In replacing Hf near the interface of an amorphous HfO2 layer on amorphous InGaZn4O7, 2.0 Å into the amorphous HfO2 from interface 2, at a site bonded to 8 O by TASK (remark: one site in one model; one charge is only metastable; the glass itself may hold the carrier; includes a wider rearrangement of the stack; involves a charge at which the stack's own anions bond to each other; not converged with the cell's size; the same calculation in HSE06 missed its lab check) => transition level above valence band of amorphous InGaZn4O7 (+1/0) -0.39 eV
N on O's site near the interface of amorphous Al2O3 on amorphous InGaZn4O7, 2.2 Å into the amorphous InGaZn4O7 from interface 1, at a site bonded to 4 Zn by DFT-HSE06 (remark: one site in one model; the glass itself may hold the carrier; this method missed its lab check) => transition level above valence band of amorphous InGaZn4O7 (0/-1) 1.76 eV, transition level below conduction band of amorphous InGaZn4O7 (0/-1) 0.72 eV, transition level above valence band of amorphous Al2O3 (0/-1) 1.55 eV, transition level below conduction band of amorphous Al2O3 (0/-1) 3.89 eV